Computed values

compound; space group; method; result
SbAsF8; P21/m; r²SCAN+D4; lattice energy 126.9 kJ/mol
HgHCl; P4/nmm; rev-vdW-DF2; lattice energy 58.8 kJ/mol
MoOCl4; P-1; r²SCAN+D4; lattice energy 100.7 kJ/mol
selenium oxybromide; P21; r²SCAN+D4; "lattice energy 64.7 kJ/mol; lattice energy without the dispersion term 37.1 kJ/mol"
seleninyl fluoride; Pca21; r²SCAN+D4; lattice energy 70.4 kJ/mol
Si6I7Br7; P1; r²SCAN+D4; lattice energy 149.9 kJ/mol
gallium triiodide; P21/c; r²SCAN+D4; lattice energy 108.2 kJ/mol
HgC2H6; Pnnm; r²SCAN+D4; lattice energy 46.3 kJ/mol
GeF4; I-43m; rev-vdW-DF2; lattice energy 33.9 kJ/mol
As4O4F12; C222; r²SCAN+D4; lattice energy 92.8 kJ/mol
boron tribromide; P63/m; r²SCAN+D4; lattice energy 44.3 kJ/mol